{"formula": "H interstitial at the interface of coherently strained Si0.75Ge0.25 on Si(001)", "case": "8.3 Å inside the Si0.75Ge0.25 from interface no. 1, bonded to 2 Si for the +1 charge state, to 1 Si for the -1 charge state", "xc": "HISS", "remark": "one site in one model; shallow levels aren't counted", "stable charge state q at E_F = E_V (Si0.75Ge0.25) [e]": 1, "stable charge state at the CBM of Si0.75Ge0.25 [e]": -1}